First-principles data

Q: What does HSE06+D3(BJ) give for cinnabar-type mercury selenide ((11-20) plane strained biaxially by -1.5%)?
A: The min. optical phonon freq. at Γ (imag. as negative) is 30.38 cm^-1.

Q: What does HSE give for In5PtBa in No. 123 (remark: without LO-TO splitting)?
A: The top zone-centre optical mode is 150 cm^-1.

Task: estimate the AM05 result for ScMg4Sr in No. 216 (uniaxially strained by +2.4% along [110]).
Answer: volume per atom 26.8 Å³/atom

Task: estimate the HSE result for ZnCdMgO3 in No. 11.
Answer: volume per atom 10.8 Å³/atom

Task: estimate the GGA-PBEsol result for beta-molybdenum digermanide (uniaxially strained by -3.6% along [100]).
Answer: min. optical phonon freq. at Γ (imag. as negative) 196.0 cm^-1

Task: estimate the r²SCAN+D3(BJ)-ATM result for InGaAsP in P-4m2 (-0.75% uniaxial strain along [001]).
Answer: volume per atom 23.9 Å³/atom

Task: estimate the G0W0+BSE result for CsN3 in R-3m.
Answer: binding energy of the lowest Q = 0 exciton 3.466 eV, first bright exciton energy EX 5.727 eV and n at 589 nm including e–h interaction 1.538

Q: What does HSE give for ZnK2Cs2As2 in No. 166 (cell parameters taken from Cs2K2ZnSb2)?
A: The calculated minimum vertical band gap is 1.092 eV.

Task: estimate the GGA-PBEsol result for NiRhCaSi2 in No. 119 (uniaxially strained by +1.2% along [110]) (remark: without LO-TO splitting).
Answer: top zone-centre optical mode 391 cm^-1

Task: estimate the vdW-DF2 result for Rh2Pd in No. 164.
Answer: volume per atom 15.9 Å³/atom

Q: What does HSE06+BSE give for MgNaAsO4 in No. 82?
A: The binding energy of the lowest Q = 0 exciton is 1.742 eV, the first bright exciton energy EX is 5.184 eV and the n at 589 nm including e–h interaction is 1.642.

Q: What does SCAN+rVV10 give for SnGaTi4N2 in No. 187?
A: The calculated bandgap is 0.00 eV.

Q: What does HSE give for Al2Ru3Si in No. 65?
A: The volume per atom is 12.7 Å³/atom.

Task: estimate the r²SCAN result for Zn2Si2PAs3 in No. 5.
Answer: εs 12.2

Q: What does PET-OMat-S+D3(BJ) (machine-learned potential) give for RbCsBr4 in No. 12?
A: The bulk modulus B0 is 11 GPa.

Task: estimate the PET-OMat-S (machine-learned potential) result for In4AsSb3 in No. 25 ((001) plane strained biaxially by -2%) (remark: without LO-TO splitting).
Answer: top zone-centre optical mode 195 cm^-1

Q: What does mTASK give for Te2O2I7Br in No. 1?
A: The calculated minimum vertical band gap is 2.112 eV.

Q: What does r²SCAN+rVV10 give for KRb3Fr2H6 in No. 8?
A: The calculated bandgap is 2.63 eV.

Q: What does r²SCAN give for AsPO4 in No. 63 (remark: doubtful: two programs disagree under PBEsol)?
A: The min. optical phonon freq. at Γ (imag. as negative) is -102.0 cm^-1.

Q: What does r²SCAN give for ZnRh2Hf in No. 225?
A: The electron-phonon resistivity at 300 K is 14.0 μΩ cm.

Task: estimate the mTASK result for AlInSe3 in No. 12.
Answer: calculated bandgap 1.88 eV

Q: What does rSCAN give for Bi2S3 (bismuth(III) sulfide) in No. 167 (uniaxially strained by +1.6% along [0001])?
A: The total energy per atom referenced to zero strain is 0.642 meV atom⁻¹ and the longitudinal stress in uniaxial tension (+) or compression (−) is 0.491 GPa.

Task: estimate the HSE result for In2RbKAs2O in No. 8 (+2.25% shear deformation between [010] and [100]).
Answer: mean nearest-neighbour distance 2.524 angstrom, shortest K nearest-neighbour distance 2.945 angstrom and distance from K to its farthest first-shell neighbor 2.947 angstrom

Q: What does SCAN give for InAgNi2 in No. 123?
A: The volume per atom is 14.2 Å³/atom.